First-principles data

HSEsol gives the (11-20) trigonal B2AsSb surface (P3m1, #156) (3.6 Å thick film) a calculated smallest valence-to-conduction band gap at the same k-point of 1.831 eV.